Simulation summary

thermal ALD of ZrSi2 on Si-terminated ZrSi2(021) (axes c < a < b) from Zr(CH3)2Cp2, then SiH3Cl, doses: 10 Pa for 2 s then 100 Pa for 10 s, with 5 s purges; a mean-field microkinetic model on rev-vdW-DF2 (worse than guessing on published processes) (remark: this model missed its lab check; the model has no sink for the precursor's carbon, so any that stays limits growth; no growth of ZrSi2, with solid SiC favoured; that may be false, as this functional puts deposition too far uphill); net per-cycle Si growth at 100 °C 0.00 atoms/nm²; net per-cycle Zr growth at 100 °C 0.00 atoms/nm²; net per-cycle Si growth at 200 °C 0.00 atoms/nm²; net per-cycle Zr growth at 200 °C 0.00 atoms/nm²; net per-cycle Si growth at 300 °C 0.00 atoms/nm²; net per-cycle Zr growth at 300 °C 0.00 atoms/nm²